DFT results

1. As1 Bi1 Mg2 O6 (No. 146): hybrid DFT (HSE06) me* 0.70 m_e